| Formula | Symmetry | System | Functional | Computed largest E$_g$ near the Fermi energy [eV] | Computed energy separation between the highest filled and lowest empty states [eV] |
|---|---|---|---|---|---|
| Ge$_3$Si$_5$ | I$\bar{4}$2m | $\mathrm{Ga_{Ge}}$ (site 1 of 2), sublattice concentration 1/12 | HSE | 0.873 | 0.000 |